{"formula": "vanadium disilicide (VSi2)", "sg": "P6222", "case": "anti-site disordering, chemical long-range order 0.76 (1 ordered, 0 random), spin-polarized from a ferromagnetic start", "xc": "PBEsol", "typical V–V nearest-neighbor distance [Å]": 2.79, "typical separation of V from its nearest Si neighbour [Å]": 2.46, "typical Si–Si nearest-neighbor distance [Å]": 2.46}